[PBEsol on HSE06 geometries] Si2N2O (Cmc21), interstitial H next to interstitial H, charge +1, spin 1/2, about C1 symmetry, nucleus: Si with 1 O at 1.62 Å and 3 N at 1.72 to 1.73 Å, 2.72 Å from the atom with the most spin (remark: this charge is never the stable one): atomic spin population (Voronoi partitioning) = -0.001 electrons
[r²SCAN on HSE06 geometries] diamond cubic silicon (No. 227), Y_i defect, charge +1, spin 1, about C3v symmetry, nucleus: Si with 4 Si at 2.35 to 2.36 Å, 5.97 Å from the atom with the most spin, mean of 6 alike (remark: the ground state is unsure): atomic spin population (Voronoi partitioning) = 0.008 electrons
[r²SCAN on HSE06 geometries] monoclinic HfO2 (P21/c), Ti on Hf's site next to a vacancy of O, charge -1, spin 1/2, on the O site with 3 Hf at a mean 2.08 Å, about C1 symmetry, nucleus: Hf with 7 O at 2.05 to 2.24 Å, 3.55 Å from the atom with the most spin: atomic spin population (Voronoi partitioning) = 0.004 electrons
[r²SCAN on HSE06 geometries] β-Si3N4 (P63/m), C on N's site next to interstitial H, charge -1, spin 1/2, on the N site with 3 Si at a mean 1.74 Å, about Cs symmetry, nucleus: C with 1 H at 1.11 Å and 3 Si at 1.82 Å, part of the defect, 3.66 Å from the atom with the most spin (remark: this charge is never the stable one): atomic spin population (Voronoi partitioning) = 0.017 electrons
[r²SCAN on HSE06 geometries] 4H-silicon carbide, (O_C–V_C) defect complex, 4H polytype, charge +1, spin 1/2, on the hexagonal site of C and the quasi-cubic site of C, about Cs symmetry, nucleus: Si with 4 C at 1.88 to 1.93 Å, 3.12 Å from the atom with the most spin, mean of 2 alike: atomic spin population (Voronoi partitioning) = 0.005 electrons
[DD-PBE0 on HSE06 geometries] zinc-blende SiGe (F-43m), C on Si's site next to a vacancy of Si, an ordered alloy, charge -1, spin 1/2, about Cs symmetry, nucleus: Ge with 3 Si at 2.42 to 2.45 Å, 3.38 Å from the atom with the most spin (remark: the ground state is unsure; may be spin-contaminated): atomic spin population (Voronoi partitioning) = 0.043 electrons
[HSE06] ordered Hf0.5Zr0.5O2 (No. 7), F_O defect, polar orthorhombic phase, Hf and Zr in alternate (001) planes, charge 0, spin 1/2, on the O site with 1 Hf and 2 Zr at a mean 2.11 Å, about C1 symmetry, nucleus: Zr with 6 O at 2.11 to 2.39 Å and 1 F at 2.20 Å, with the most spin: atomic spin population (Voronoi partitioning) = 0.468 electrons, PAW-sphere s spin population of the atom = 0.040 electrons, l = 1 component of the spin population in the atom's PAW sphere = -0.001 electrons, d-orbital spin population in the atom's PAW sphere = 0.357 electrons, Nf↑ − Nf↓ in the atom's PAW sphere = 0.001 electrons
[r²SCAN on HSE06 geometries] alpha-quartz silica (No. 154), (Ge_Si–P_Si) defect complex, charge 0, spin 1/2, about C1 symmetry, nucleus: Si with 4 O at 1.60 to 1.62 Å, 3.15 Å from the atom with the most spin (remark: this charge is never the stable one): atomic spin population (Voronoi partitioning) = 0.005 electrons